Computed values

PtCu5Ga2 [Pbam]
functional: DFT-r2SCAN
n(Ga 4p) per atom summed over filled states: 2.6
E_F-referenced center of mass of the occupied Ga 4p partial DOS: -4.40 eV

LaMgCu2Zn [No. 119]
functional: DFT-r2SCAN
n(La 5d) per atom summed over filled states: 2.6
E_F-referenced center of mass of the occupied La 5d partial DOS: -2.07 eV
n(La 4f) per atom summed over filled states: 0.2
E_F-referenced center of mass of the occupied La 4f partial DOS: -1.66 eV
n(Cu 3d) per atom summed over filled states: 9.8
E_F-referenced center of mass of the occupied Cu 3d partial DOS: -3.22 eV

Ba2Ga4Al [No. 11]
functional: DFT-r2SCAN
n(Al 3p) per atom summed over filled states: 2.3
E_F-referenced center of mass of the occupied Al 3p partial DOS: -2.60 eV

C7H10NO5P [No. 2]
functional: r²SCAN+rVV10
n(O 2p) per atom summed over filled states: 4.9
centre of gravity of the occupied O 2p states with respect to the top of the valence band: -2.94 eV
n(N 2p) per atom summed over filled states: 3.9
centre of gravity of the occupied N 2p states with respect to the top of the valence band: -6.96 eV

Cs3KAg2H6 [No. 164]
functional: r²SCAN+rVV10
n(Cs 5p) per atom summed over filled states: 6.0
centre of gravity of the occupied Cs 5p states with respect to the top of the valence band: -8.55 eV
n(K 3p) per atom summed over filled states: 6.0
centre of gravity of the occupied K 3p states with respect to the top of the valence band: -13.60 eV
n(Ag 4d) per atom summed over filled states: 9.9
centre of gravity of the occupied Ag 4d states with respect to the top of the valence band: -3.31 eV

Ti2NiIr2CuGa2 [P-4m2]
functional: DFT-r2SCAN
n(Ti 3d) per atom summed over filled states: 2.9
E_F-referenced center of mass of the occupied Ti 3d partial DOS: -2.64 eV
n(Ni 3d) per atom summed over filled states: 8.8
E_F-referenced center of mass of the occupied Ni 3d partial DOS: -2.58 eV
n(Ir 5d) per atom summed over filled states: 8.0
E_F-referenced center of mass of the occupied Ir 5d partial DOS: -3.42 eV

YbPdZn [No. 62]
functional: DFT-r2SCAN
n(Zn 3d) per atom summed over filled states: 10
E_F-referenced center of mass of the occupied Zn 3d partial DOS: -7.39 eV

ZnAtO3(OH) [No. 9]
functional: DFT-r2SCAN
n(Zn 3d) per atom summed over filled states: 9.9
centre of gravity of the occupied Zn 3d states with respect to the top of the valence band: -4.55 eV
n(At 6p) per atom summed over filled states: 2.0
centre of gravity of the occupied At 6p states with respect to the top of the valence band: -4.95 eV
n(O 2p) per atom summed over filled states: 5.0
centre of gravity of the occupied O 2p states with respect to the top of the valence band: -2.60 eV

Hf2NbTe [P4/mmm]
functional: DFT-r2SCAN
n(Hf 5d) per atom summed over filled states: 3.1
E_F-referenced center of mass of the occupied Hf 5d partial DOS: -2.11 eV
n(Nb 4d) per atom summed over filled states: 4.5
E_F-referenced center of mass of the occupied Nb 4d partial DOS: -1.60 eV
n(Te 5s) per atom summed over filled states: 1.6
E_F-referenced center of mass of the occupied Te 5s partial DOS: -13.19 eV

CaSi23 [No. 223]
functional: DFT-r2SCAN
n(Si 3p) per atom summed over filled states: 2.8
E_F-referenced center of mass of the occupied Si 3p partial DOS: -4.44 eV

ZrFeRhAl [No. 216]
functional: DFT-r2SCAN
n(Zr 4d) per atom summed over filled states: 3.1
centre of gravity of the occupied Zr 4d states with respect to the top of the valence band: -2.80 eV
n(Fe 3d) per atom summed over filled states: 7.0
centre of gravity of the occupied Fe 3d states with respect to the top of the valence band: -1.37 eV
n(Rh 4d) per atom summed over filled states: 8.3
centre of gravity of the occupied Rh 4d states with respect to the top of the valence band: -3.27 eV

Y3RhPd2InSn2 [No. 38]
functional: DFT-r2SCAN
n(Y 4d) per atom summed over filled states: 2.0
E_F-referenced center of mass of the occupied Y 4d partial DOS: -2.33 eV
n(Rh 4d) per atom summed over filled states: 8.5
E_F-referenced center of mass of the occupied Rh 4d partial DOS: -2.36 eV
n(Pd 4d) per atom summed over filled states: 9.3
E_F-referenced center of mass of the occupied Pd 4d partial DOS: -3.38 eV